Simulation summary

trigonal WSi₃C₄ (space group P3m1) by PET-MAD-S 1.6 (machine-learned potential) → bulk modulus B 221 GPa
InGa2AlO6 (space group R3) by LDA → bulk modulus B 218 GPa
PdAuSn6Bi2 (space group P2) by PET-MAD-S 1.6 (machine-learned potential) → bulk modulus B 54 GPa
Ca2TeSe (space group P4/mmm) by LAK → bulk modulus B 47 GPa
TiNbCN (space group P-6m2) by PET-OMat-S (machine-learned potential) → bulk modulus B 215 GPa
tetragonal Sr₂SnTiO₆ (space group P4/mmm) by MACE-MPA-0 (machine-learned potential) → bulk modulus B 155 GPa
rhombohedral PbSnSSe (space group R3m) by PET-OMat-S (machine-learned potential) → bulk modulus B 37 GPa
trigonal Cd₂HgZnS₄ (space group P3m1) by PBEsol → bulk modulus B 63 GPa
monoclinic In₃AlGa₂N₆ (space group Cm) by GFN1-xTB (tight binding) → bulk modulus B 85 GPa
PtPdAuIn (space group Pmm2) by PET-MAD-S 1.6 (machine-learned potential) → bulk modulus B 139 GPa
tetragonal Fe₂CoNi (space group P4/mmm) by MEAM (force field) (remark: doubtful: the cell is unstable against strain in DFT) → bulk modulus B 196 GPa
orthorhombic ZrTiN (space group Cmmm) by PBE → bulk modulus B 186 GPa